{"compound": "(100) Ba9Ge4O surface", "space_group": "I4/m", "system": "top layer Ge, then Ba, from the bulk band edges", "method": "HSE06", "electron affinity [eV]": 2.4}
{"compound": "(011) BKLi2O3 surface", "space_group": "Pnma", "system": "top layer K, then Li and O, from the bulk band edges", "method": "HSE06", "electron affinity [eV]": -2.3}
{"compound": "(100) F6Ni3O6Sb4 surface", "space_group": "I-43m", "system": "top layer half a plane of O2F2, then 2 Sb, from the bulk band edges", "method": "HSE06", "electron affinity [eV]": 3.4}
{"compound": "HgCdTe2", "space_group": "Cm", "system": "(30-1) surface, ending in HgCdTe2 over HgCdTe2, from the bulk band edges", "method": "HSE06", "electron affinity [eV]": 4.7}
{"compound": "strontium pyrophosphate (Sr2P2O7)", "space_group": "Pnma", "system": "(001) face, top layer SrO2, then P, from the bulk band edges", "method": "r2SCAN", "electron affinity [eV]": 0.3}
{"compound": "(10-10) BaFe4O8Sr surface", "space_group": "P-31m", "system": "top layer BaSrO2, then Fe2O3, from the bulk band edges", "method": "HSE06", "electron affinity [eV]": 0.8}
{"compound": "(10-10) Ba4Cr2S9U surface", "space_group": "P321", "system": "top layer S, then half a plane of S and Ba, from the bulk band edges", "method": "r²SCAN+rVV10", "electron affinity [eV]": 4.6}
{"compound": "(011) BaO3Zn2 surface", "space_group": "Immm", "system": "top layer half a plane of Ba, then O, from the bulk band edges", "method": "HSE06", "electron affinity [eV]": 0.6}